Calculated properties

Within LAK + Landauer transport, the Σ5 (001) twist grain boundary in rock-salt HfN (remark: the same calculation in r2SCAN missed its lab check on pure metals' clean boundaries) is found to have a specific resistance of 1.32 fΩ m², a 1 − T̄ (T̄ = mean electron transmission probability) of 58.4 % and a Landauer conductance per unit cross-sectional area of 0.4430 ×10¹⁵ S/m².

Within PBEsol + Landauer transport, the Σ83 (119)[1-10] symmetric tilt grain boundary in rock-salt TiC (remark: the same calculation in r2SCAN missed its lab check on pure metals' clean boundaries; a lower structure may exist) is found to have a specific resistance of 8.21 fΩ m², a 1 − T̄ (T̄ = mean electron transmission probability) of 71.6 % and a Landauer conductance per unit cross-sectional area of 0.08723 ×10¹⁵ S/m².

the Σ21 (111) twist grain boundary in fcc Ag was studied in r²SCAN + Landauer transport (remark: this method missed its lab check), where its specific resistance equals 0.0889 fΩ m², its 1 − T̄ (T̄ = mean electron transmission probability) equals 7.15 % and its Landauer conductance per unit cross-sectional area equals 0.8043 ×10¹⁵ S/m².